Formula & System & Method & Remark & Result \\
\hline
α-cristobalite SiO2(101) with a single-silanol density of 4.9 nm⁻² & reaction In-O-H* + ZnEt2 → In-O-ZnEt* + C2H6 (next cycle's ligand exchange; following O-H* + InMe3 → O-InMe2* + CH4 and then O-InMe2* + H2O → O-InMe(OH)* + CH4 and then O-InMe(OH)* + H2O → O-In(OH)2* + CH4; the grafted In is bonded to one O and one OH of the surface), lateral cell size 1.63 nm² & r2SCAN+rVV10 & the starting surface has a lower form & theoretical thin-slab band gap including surface states before the reaction 5.02 eV; theoretical energy gap of the thin slab including surface states at the reaction's saddle point 2.64 eV \\
β-Si3N4(0001) (NH2: 6.0/nm², NH: 6.0/nm²) & reaction N-H* + Zr(OMe)4 → N-Zr(OMe)3* + MeOH (first ligand exchange), lateral cell size 1.50 nm² & HSE06-D3(BJ)//r2SCAN+rVV10 & - & theoretical thin-slab band gap including surface states before the reaction 4.14 eV; position of the slab's highest filled level on the vacuum scale prior to the reaction step -4.87 eV; pre-reaction slab LUMO (vs. vacuum) -0.73 eV; theoretical energy gap of the thin slab including surface states at the reaction's saddle point 4.11 eV; theoretical thin-slab band gap including surface states after the reaction and removal of any gaseous product 4.00 eV; highest occupied orbital energy E_HOMO of the reacted slab (vacuum level at zero, any gaseous product desorbed) -4.78 eV \\
Si(100)-(2×1):H (one H per dimer atom) & reaction Si-H* + Al(OiPr)3 → Si-Al(OiPr)2* + iPrOH (ligand exchange on a hydrogen-ended surface), lateral cell size 1.18 nm² & HSE06-D3(BJ)//r2SCAN+rVV10 & its k-points omit Γ, so the gap may be too wide & theoretical thin-slab band gap including surface states before the reaction 2.12 eV; position of the slab's highest filled level on the vacuum scale prior to the reaction step -5.50 eV; pre-reaction slab LUMO (vs. vacuum) -3.38 eV; theoretical thin-slab band gap including surface states after the reaction and removal of any gaseous product 2.13 eV; highest occupied orbital energy E_HOMO of the reacted slab (vacuum level at zero, any gaseous product desorbed) -5.32 eV; lowest unoccupied energy level of the product slab with respect to vacuum, without any gaseous by-product -3.19 eV \\
Si0.5Ge0.5(100)-2×1 with one Cl saturating the dangling bond of each dimer atom & etch step (*Si)2GeCl2 → the surface without it + GeCl2(g) (GeCl2 leaving; once the site has reacted with 1 HCl), at the Ge that starts bonded to Cl at 2.17, Cl at 2.19, Si at 2.41 and Si at 2.43 Å, whose 2.43 Å bond breaks, whose 2.41 Å bond breaks, 1.22 nm² cell & HSE06-D3(BJ)//r2SCAN+rVV10 & includes the strain of a crowded layer; its k-points omit Γ, so the gap may be too wide; one random arrangement of the alloy & theoretical band gap of the thin slab before the reaction step, including surface states 1.89 eV; vacuum-referenced highest occupied eigenvalue of the slab prior to the step -6.60 eV; E_LUMO (slab, before reaction, vs. vacuum) -4.71 eV; theoretical thin-slab band gap including surface states after the reaction step and removal of any gaseous product 0.98 eV; highest occupied orbital energy ε_HOMO of the slab relative to E_vac (post-step, any volatile product removed) -6.52 eV; vacuum-aligned lowest unoccupied level of the product slab, free of gaseous products -5.54 eV \\